Simulation summary

Ge2 Na4 Te5 (space group No. 2)
functional: r2SCAN+rVV10
stiffness coefficient c24: 3.5 GPa
stiffness coefficient c25: -1.6 GPa
stiffness coefficient c26: -0.7 GPa
stiffness coefficient c34: -3.9 GPa
stiffness coefficient c35: 3.1 GPa
stiffness coefficient c36: -1.0 GPa